We ran r²SCAN+rVV10 on the Au(111)/wz-GaN(0001)/Au(111) heterostructure under short-circuit conditions (monodomain ferroelectric 8 cation layers thick, fcc Au constrained to its in-plane lattice, abrupt interfaces) (remark: not checked against measurements) and found that its out-of-plane zero-field polarization of the structure in the film's middle (counted from the layered hexagonal structure) is 131.7 μC/cm², its electric displacement field in the film's middle is 129.3 μC/cm², its out-of-plane strain in the film's middle (relative to the bulk at the same in-plane lattice) is -0.3 % and its mean out-of-plane polar cation-anion offset in the bulk is 0.64 Å.